{"compound": "Nb5VSn2", "space_group": "P-4m2", "method": "LDA", "remark": "doubtful: it includes the strain energy of another functional's geometry", "energy of mixing from V3Sn and Nb3Sn in the Pm-3n structure [meV/atom]": 25.56}